Calculations on Fe2Ir3 (R-3m) with r2SCAN yield a mass per unit volume of 16.92 g/cm3, a decomposition energy ΔEd (compound minus competing phases) of 88 meV atom⁻¹, an energy of cohesion of 6.22 eV/atom and a density of states at the Fermi level of 0.88 per eV per atom.
Calculations on VSi2 (I4/mmm) with r2SCAN yield a mass per unit volume of 4.72 g/cm3, a decomposition energy ΔEd (compound minus competing phases) of 74 meV atom⁻¹, an energy of cohesion of 5.05 eV/atom and a density of states at the Fermi level of 0.38 per eV per atom. When VSi2 (hexagonal, P6222) is measured, the density is 4.7 g/cm³.